Simulation summary

With PET-OMat-S (machine-learned potential), we obtain for CoCuAl2 (space group No. 4) a Debye temperature (elastic) of 486.6 K.